LDA gives Y<sub>4</sub>Au<sub>3</sub>Li (space group No. 123) a density of states within about 0.2 eV of the Fermi level of 0.723 states/eV per atom. rev-vdW-DF2 predicts that NbRu<sub>2</sub> (space group No. 139) has a density of states within about 0.2 eV of the Fermi level of 0.847 states/eV per atom and a mean Fermi velocity of 4.279 10⁵ m/s. LDA predicts that Ta<sub>5</sub>Mn (space group No. 123) has a density of states within about 0.2 eV of the Fermi level of 0.890 states/eV per atom. HSE12s predicts that BaNi3Li2 (space group P6/mmm) has a density of states within about 0.2 eV of the Fermi level of 0.229 states/eV per atom. WC predicts that LaCuPb (space group No. 186) has a density of states within about 0.2 eV of the Fermi level of 0.195 states/eV per atom. GGA-PBEsol gives TiPt<sub>4</sub>Al (space group No. 65) (+2% biaxial strain in the (001) plane) a density of states within about 0.2 eV of the Fermi level of 0.429 states/eV per atom, an energy relative to the unstrained cell of 6.716 meV/atom and a mean in-plane stress, positive in tension of 3.525 GPa. HSE predicts that NbMn<sub>4</sub>Al (space group No. 216) has a density of states within about 0.2 eV of the Fermi level of 0.077 states/eV per atom, a spin polarisation near the Fermi level of 37.27 % and a largest spin moment on one atom of 4.107 μB. vdW-DF-cx predicts that PtSeTe (space group No. 164) (-2.25% uniaxial strain along [1-100], other dimensions held) has a density of states within about 0.2 eV of the Fermi level of 0.415 states/eV per atom.